r²SCAN+rVV10 run on substrate-free ultrathin film of anatase-type TiO2 (parent space group I41/amd, (101) orientation, 4 cation layers), 2×1 (39 Å²), 1×[O ⟶ 2 Cl] on each face (remark: not checked against measurements) finished: mean bond length of Cl bound to 1 cation (at the surface) = 2.22 Å, mean Bader charge of Cl bound to 1 cation (at the surface) = -0.52 e, mean bond length of Cl bound to 2 cations (at the surface) = 2.47 Å, mean Bader charge of Cl bound to 2 cations (at the surface) = -0.58 e, mean bond length of O bound to 2 cations (at the surface) = 1.81 Å, mean Bader charge of O bound to 2 cations (at the surface) = -1.00 e